First-principles data

crystal  symmetry  case  theory  remark  result
diamond cubic Si  Fd-3m  Sb on Si's site next to a vacancy of Si, charge -2, spin 1/2, about D3d symmetry, nucleus: Si with 4 Si at 2.35 to 2.36 Å, 3.92 Å from the atom with the most spin, mean of 12 alike  HSE06 hybrid DFT  probably depends on the cell's size; sensitive to the k-mesh; rough, as it's sensitive to the k-mesh; the isotropic part lacks core polarization  ²⁹Si principal hyperfine coupling constant (smallest in magnitude) -6.32 MHz; ²⁹Si A-tensor principal component of second-largest magnitude -6.48 MHz; largest-magnitude principal value of the ²⁹Si hyperfine tensor -7.67 MHz
NiAs-type lanthanum monoiodide  -  r2SCAN-optimized geometry  GGA-PBEsol  the structure isn't fully relaxed; without dispersion, so weakly bound layers or chains may lie too far apart  ballistic conductance per unit area across the (0001) plane 0.147 ×10¹⁵ S/m²; ballistic conductance per unit area across the (10-10) plane 0.272 ×10¹⁵ S/m²; ballistic conductance per unit area across the (11-20) plane 0.278 ×10¹⁵ S/m²; ballistic conductance per unit area across the (10-11) plane 0.263 ×10¹⁵ S/m²
dissociative electron capture by gaseous TaOCl to give TaCl + O⁻  -  -  CCSD(T)//ωB97X-D3(BJ)  not checked against measurements; a ground state's spin is unsure; lacks the spin-orbit correction  thermodynamic threshold (T = 0 K) 6.82 eV
P4mm PbTiO3(001) slab between two SrO-terminated SrRuO3(001) electrodes held at the same potential  -  ferroelectric thickness 17 cation layers, TiO2 terminal planes, -3% strain along both in-plane axes, cubic perovskite SrRuO3 contacts strained to match the film, ideally abrupt interfaces, one domain  LDA on r2SCAN+rVV10 geometries  not checked against measurements; sensitive to spin; carriers spilled into the film in r2SCAN+rVV10, so barriers and fields reflect a pinned band edge, not the interface  out-of-plane electric field E_z inside the film (negative if antiparallel to P) -6.6 MV/cm
reactant complex of the gas-phase oxidative addition MoCp2 + SiH2Cl2 → Mo(SiH2Cl)Cp2Cl  -  2S+1 = 3  PW6B95-D3(BJ)//ωB97X-D3(BJ)  not checked against measurements  enthalpy relative to the separated reactants at 298 K -18.1 kJ mol⁻¹
C15 TaV2  Fd-3m  r2SCAN-optimized geometry  r2SCAN + spin-orbit coupling + Boltzmann transport with a constant mean free path  the same calculation in r2SCAN missed its lab check  apparent carrier concentration from the magnitude of the mean Hall coefficient at 295 K 3.14 ×10²² cm⁻³; carrier Hall mobility normalised to a mean free path of 1 nm at 295 K 1.85 cm2/V·s
HfCuGe2  P4/nmm  r2SCAN-optimized geometry  r2SCAN meta-GGA  -  average carrier speed at the Fermi level 6.71 ×10⁵ m/s
(013) twin–matrix interface in NiSi (structure type MnP)  -  -  r2SCAN meta-GGA  not checked against measurements  grain boundary energy 0.45 J/m²; interface excess volume per area 0.26 Å
amorphous In-Ga oxide (In:Ga = 1:5)  -  In atom (bonded to 6 O; 3.91 Å from the defect) at an O vacancy holding one H (charge +1; as H on metal; the missing O was bonded to 3 Ga; nearest metals Ga at 1.8 Å, Ga at 1.8 Å, Ga at 2.2 Å, Ga at 3.5 Å and Ga at 3.9 Å)  HSE06 on r2SCAN geometries  such values missed their lab check, which had only other elements; a learned potential made the glass; the sign means little, as η is near 1  QCC C_Q for In-115 128 MHz
gaseous dichloro(methyl)aluminium (AlMeCl2)  -  C atom (bonded to 3 H and Al), isolated molecule  r2SCAN ΔSCF on r2SCAN+rVV10 geometries  its lab check passed, but lacked some of these elements  C 1s binding energy (referenced to the vacuum level, calibrated to one measured line) 290.37 eV; C 1s CLS relative to C coordinated to 4 H in an isolated CH4 molecule -0.47 eV; initial-state contribution to the C 1s core-level shift relative to C bonded to 4 H in gas-phase CH4 0.42 eV; C 1s BE shift due to final-state effects, referenced to C with 4 bonded H neighbors in CH4 vapor -0.89 eV
amorphous indium gallium zinc oxide with an atomic ratio of In:Ga:Zn = 1:3:2  -  Ga atom (bonded to 4 O; 2.98 Å from the defect) at an O vacancy holding two H (charge 0; as two H on metals; the missing O was bonded to 2 In and 1 Ga; nearest metals In at 1.8 Å, Ga at 1.8 Å, In at 2.3 Å, Ga at 3.1 Å and Ga at 3.2 Å)  r2SCAN meta-GGA  not checked against measurements; a learned potential made the glass; with the core hole its sign may differ  initial-state ΔBE(Ga 1s) vs. the Ga mean in the defect-free film -0.48 eV; change in the atom's initial-state Ga 1s binding energy on introducing the defect 0.04 eV
wurtzite-structure ZnO with 8.33% cation-site occupancy by yttrium and 4.17% charge-compensating metal-site vacancies  -  relaxed lattice parameters and positions (zero stress), one Zn42Y4O48 SQS, no configurational averaging  r2SCAN+rVV10  not checked against measurements  cell length a 3.232 Å; c-axis lattice parameter 5.233 Å
wurtzite Al0.67Sc0.33N with Mg on 8.33% of the cation sites and O on 8.33% of the anion sites  -  relaxed lattice parameters and positions (zero stress), one Al28Sc16Mg4N44O4 SQS, no configurational averaging  HSE06 hybrid DFT  -  static k value perpendicular to the c-axis at fixed strain 9.10; static dielectric constant along c at fixed strain 14.15
H* on Al/Rh-terminated RhAl(110)  -  most favorable site, 1.3 H atoms nm⁻²  rev-vdW-DF2  this method missed its lab check on pure metals  adsorption energy of H relative to ½ H2(g) (negative = exothermic) -0.46 eV
Al7BN8  Cm  C on the B site, chemically ordered alloy  DD-RSH-CAM  this method missed its lab check  (0/+) thermodynamic transition level above the valence band edge 3.74 eV; (0/+) thermodynamic transition level below the conduction band edge 2.18 eV; (-/0) thermodynamic transition level above the valence band edge 4.60 eV; (-/0) thermodynamic transition level below the conduction band edge 1.31 eV
amorphous Ga2O3  -  Ga atom (neighbours O at 1.81, 1.84, 1.85 and 1.91 Å; nearest metal Ga at 3.05 Å; 2.23 Å from the defect) at an O vacancy (charge +1; the missing O was bonded to 3 Ga; nearest metals Ga at 1.9 Å, Ga at 2.2 Å, Ga at 2.6 Å, Ga at 2.7 Å and Ga at 2.9 Å)  LAK on r2SCAN geometries  a learned potential made the glass; this form is never the stable one in HSE06  integrated s spin density within the atom's PAW sphere 0.002 electrons; atomic p spin population (PAW sphere) 0.000 electrons; on-site d spin population (PAW sphere) 0.001 electrons
gaseous TiBr3  -  name: titanium tribromide  ωB97M-V without VV10//ωB97X-D3(BJ)  -  dipole moment 0.00 D
reaction Al(CH3)3* → Al(CH3)2* + CH3* on Al/Ni-terminated NiAl(110) precovered with 5.3 CH3 per nm²  -  surface cell area 0.94 nm²  r2SCAN+rVV10//rev-vdW-DF2  the same calculation in rev-vdW-DF2 missed its lab check on clean surfaces' barriers; the saddle has no imaginary mode on a rigid slab  E_TS − E_IS, with the adsorbed reactant as initial state 0.15 eV; TS energy vs. gas-phase reactant -0.98 eV; TS energy shift, covered minus clean surface, gas-referenced 0.04 eV
conversion of adsorbed cyclo[CCCHCHCH] into adsorbed CHCHCHCC on the Si-terminated (011) face of PtSi (axis order b < a < c)  -  -  harmonic transition-state theory on optB88-vdW//rev-vdW-DF2  the same calculation in rev-vdW-DF2 missed its lab check on barriers  base-10 logarithm of the forward reaction rate constant in s⁻¹ at 200 °C -12.6; base-10 logarithm of the forward reaction rate constant in s⁻¹ at 300 °C -8.1; base-10 logarithm of the forward reaction rate constant in s⁻¹ at 400 °C -4.9
aluminum substituting for silicon at the Σ5 (210)[001] symmetric tilt grain boundary in fluorite NiSi2  -  Si-site substitution at the site of greatest compression, GB area per solute 1.30 nm²  r2SCAN meta-GGA  not checked against measurements  ΔE_seg from a substitutional site in bulk NiSi2 (negative = attractive) 0.23 eV
the reaction CHCHC(O)CCHC* → CCHC(O)CCHC* + H* on Mo(110)  -  -  RPBE//rev-vdW-DF2  -  E_TS − E_IS, with the adsorbed reactant as initial state 0.92 eV
gaseous AlH2(NHMe)  -  name: dihydrido(methylamido)aluminium  r2SCAN-D4//ωB97X-D3(BJ)  not checked against measurements  adiabatic ionization energy 8.51 eV
a-AlOF  -  reaction Al(OCH3)* + 2 F* → Al vacancy + AlF2(OCH3)(g) at a top Al atom (originally bonded to 4 F and 2 O), rebuilt surface, 1.39 nm² simulation cell  ωB97M-V//r2SCAN+rVV10  not checked against measurements; one site of one small amorphous model  energy change on desorption of the etch product 5.83 eV
gas-phase reaction Sn(OtBu)4 + NH3 → Sn(NH2)(OtBu)3 + tBuOH  -  -  ωB97M(2)//PBE0-D3(BJ)  not checked against measurements  enthalpy change of the reaction at 298 K 36.3 kJ mol⁻¹
ZnInGaO4  R3m  Au on Zn's site, ordered model, charge +1, no free-carrier scattering, averaged over directions  HSE06 (partly with r2SCAN force constants) + T-matrix and Boltzmann transport  the same calculation in r2SCAN missed its lab check on dopants that give free carriers; the defect's scattering is probably a little low; the real, disordered material conducts heat much less well  critical defect density n_c for a 10% loss of lattice thermal conductivity (LTC) at room temperature 1.3e+19 cm^-3; critical defect density n_c for a 50% loss of lattice thermal conductivity (LTC) at room temperature 3.1e+20 cm^-3
free pair of neutral lithium and xenon atoms  -  spin treatment: unrestricted, state: lowest found  scalar-relativistic r2SCAN  -  net number of unpaired electrons at 0.35 Å 1; net number of unpaired electrons at 0.4 Å 1; net number of unpaired electrons at 0.45 Å 1; net number of unpaired electrons at 0.5 Å 1; net number of unpaired electrons at 0.6 Å 1; net number of unpaired electrons at 0.7 Å 1
Br-covered Al(111) (0.9 Br atoms per nm² on the terrace)  -  etch step *AlBr + *Br → AlBr2(g) (the Al is an adatom, and takes Br from the terrace), 1.10 nm² surface cell  r2SCAN+rVV10  not checked against measurements; the open-shell product is less sure; the saddle may be that of another motion  overall barrier including desorption (largest rise from any state to a later one) 2.29 eV
single adatom of Mo on Co(0001) with one quarter of its top-layer sites taken by In  -  -  RPBE  the adatom is metastable, as it's lower once it enters or rearranges the surface; the added element's arrangement is assumed  place-exchange energy with a surface atom -0.303 eV
Ga dangling bond (backed by three N) with added Cl near the interface of Al2O3 on Al0.25Ga0.75N(0001)  -  Ga-face Al0.25Ga0.75N(0001)/Al2O3, interface no. 1, 0.8 Å on the Al0.25Ga0.75N side  HSE06 hybrid DFT  one site in one model; shallow levels aren't counted; a lower structure may be missing; the passivant also bonds to other atoms  lowest-energy charge state with the Fermi level at the Al0.25Ga0.75N valence band edge 2 e; equilibrium charge state with E_F at the conduction band edge of Al0.25Ga0.75N 0.00 e
Nb-for-W substitution in a suspended 2H Janus WSSe monolayer  -  -  HSE06 hybrid DFT  such values missed their lab check  (-/0) thermodynamic transition level above the valence band edge 0.59 eV; (-/0) thermodynamic transition level below the conduction band edge 1.65 eV; position of the 0/-1 defect transition level relative to E_vac -5.23 eV
N_O in amorphous In-Ga-Zn-O (In:Ga:Zn = 2:1:3)  -  former O site (originally 3 × In at 2.10/2.10/2.26 Å, 1 × Zn at 2.17 Å)  HSE06 (relaxed in HSE06)  a learned potential made the glass; not checked against measurements, and a related check on crystals missed; the RPA puts such levels lower in energy; one site in one model  (-/+) thermodynamic transition level below the conduction band edge 0.53 eV
O vacancy near the interface of HfO2 on SiO2 on Si(001)  -  0.1 Å into the amorphous HfO2 from interface 2, the first interface of SiO2 with HfO2, total charge +1, reaction: H in the O vacancy → the vacancy + H on a nearby anion  r2SCAN + transition-state theory with a kT/h prefactor  one path at one site in one model; the products have a lower arrangement; not checked against measurements  log10(k_rev/s⁻¹) with zero-point energy correction at 125 °C 7.6; log10(k_rev/s⁻¹) with zero-point energy correction at 400 °C 10.0